First-principles data

At the r2SCAN level, silicon-site nickel in zircon-type HfSiO4 (remark: this charge state isn't settled) shows a nearest-neighbour distance d_NN of Ni (neighbour: O), charge 0 of 1.75 Å and an off-center distance of the Ni dopant, charge state 0 of 0.00 Å.